Simulation summary

formula & space group & system & theory & remark & volume [Å³ per atom] \\
\hline
Sc4TiO8 & C2/m & - & MACE-MPA-0 (machine-learned potential) & - & 13 \\
trigonal strontium silver magnesium phosphide (Sr3Ag2Mg2P4) & P-3m1, #164 & -2% biaxial strain parallel to (10-10) & r2SCAN meta-GGA & - & 23 \\
monoclinic Ta-Ru compound Ta5Ru & C2/m, #12 & uniaxially strained by -1.5% along [010] & PET-OMat-S (machine-learned potential) & - & 17 \\
rhombohedral BaCdS2O8 & R-3, #148 & - & r2SCAN+D4 & - & 13 \\
orthorhombic ordered Sr0.5Ca0.5AuP & Imm2, #44 & - & PET-OMat-S (machine-learned potential) & - & 22 \\
ScHf4Ti & Amm2 & +1.2% biaxial strain in the (100) plane & TM & - & 22 \\
orthorhombic yttrium molybdenum nitride (YMoN3) & Ama2, #40 & +0.75% biaxial strain parallel to (010) & GGA-PBEsol & - & 14 \\
tetragonal Au-In-Sn compound AuInSn2 & P4mm, #99 & - & HSE06 hybrid DFT & doubtful: it relaxed to a cell whose proportions differ from the given one's by over 8% & 24 \\
rhombohedral molybdenum vanadium carbide (Mo2VC2) & R-3m, #166 & - & r2SCAN meta-GGA & - & 11 \\
orthorhombic strontium yttrium silver selenide (SrYAgSe3) & Cmcm, #63 & - & HSE06 hybrid DFT & - & 26 \\
Ir2SOCl2 & Pm & - & rVV10 & - & 18 \\
cubic Cd-Au-Sn compound CdAu2Sn & Fm-3m, #225 & - & WC & - & 20 \\